Simulation summary

- EuGe₁₅SiTe₃₁ (P1, #1): r2SCAN+rVV10 enthalpy of formation -0.08 eV atom⁻¹
- CoGe3As6 (P-31m), (0001) surface, no spin: r²SCAN surface formation energy 0.09 J m-2
- (010) MoGaAl surface (Cmcm, #63): r²SCAN adsorption energy of intact H₂ (r²SCAN) -0.66 eV
- Co₂NS₄ (Pca2₁, #29): r2SCAN+rVV10 rigidity modulus 34 GPa, modulus of elasticity in tension 85 GPa
- Cs2Au (P42/mnm): r2SCANh maximum local magnetic moment 0.05 μB, magnetization 0.05 T
- Ba15V32Sb2O83(SeO3)15 (Pm): r²SCAN net spin moment 0.00 μB/atom
- ZrIrPt₂ (P4/mmm, #123): r²SCAN enthalpy of formation -0.98 eV atom⁻¹
- AlAs₂O₆ (P6₃, #173), V_O⁰: r²SCAN ΔM_tot per vacancy 0.00 μB
- (011̄2) Ba₄NiO₆ surface (R3̄c, #167), spin-restricted: r2SCAN+rVV10 surface formation energy 1.00 J m-2
- W4CoNiB4 (Pmmm): r²SCAN ρ_calc 14.59 g/cm3, decomposition energy (negative if stable) 1 meV/atom, atomization energy per atom 7.04 eV atom⁻¹, density of states at the Fermi level 0.39 per eV per atom
- Mg₇Zn₂As₂Te₆ (P4̄m2, #115): r2SCAN+rVV10 enthalpy of formation -0.80 eV atom⁻¹
- PtReN2 (P63/mmc), (11-20) surface: GGA-PBEsol surface formation energy 2.80 J m-2